DFT results

Compound  Symmetry  Case  measured  Method  Remark  Average electron effective mass [m₀]
triclinic GaCuClBr<sub>3</sub>  No. 1  -  -  PBEsol+D3  -  0.41
ullmannite-type BiIrSe  -  -0.8% uniaxial strain along [111]  -  GLLB-SC  -  0.25
monoclinic Ga<sub>2</sub>Al<sub>2</sub>InSb<sub>5</sub>  No. 9  -  -  r²SCAN  -  0.05
rhombohedral In<sub>4</sub>HgP<sub>4</sub>Se  No. 160  on the lattice of HgIn4P4S  -  r²SCAN  -  0.07
C10H6S2  P-1  -  -  r2SCAN+D3(BJ)  -  1.50
alpha-calcium fluoride  -  -3% biaxial strain in the (110) plane  -  SCAN+rVV10  -  0.56
S  Cmcm  -  -  TASK  -  0.49
tetragonal ordered Hf<sub>0.75</sub>Zr<sub>0.25</sub>O<sub>2</sub>  No. 115  -3% biaxial strain in the (001) plane, other dimensions held  -  PBEsol  -  0.98
M-niobium pentoxide  -  +2% uniaxial strain along [110], other dimensions held  Nb2O5 (α): electron mass 4 m_e (oxygen-deficient, n-type, Seebeck effect)  PBEsol  -  0.54
rhombohedral Cd<sub>6</sub>S<sub>5</sub>Se  No. 160  -  -  r²SCAN  -  0.14
orthorhombic lanthanum tantalate  -  +3% uniaxial strain along [100], other dimensions held  -  PBEsol  -  1.19
tetragonal Rb<sub>2</sub>GeBr<sub>2</sub>I<sub>2</sub>  No. 139  -  -  LAK  -  0.22
triclinic iodine trichloride  No. 2  at 1.5 GPa  -  LDA  doubtful  0.53
rhombohedral ordered Sc<sub>0.25</sub>Al<sub>0.75</sub>N  No. 160  -0.75% biaxial strain in the (11-20) plane  -  LDA  doubtful  1.06
La2SiO5  C2/c  -3% biaxial strain in the (001) plane  -  r²SCAN  -  0.82
C3H3BrN2O3  P21/m  -0.5% biaxial strain in the (100) plane  -  rVV10  -  4.19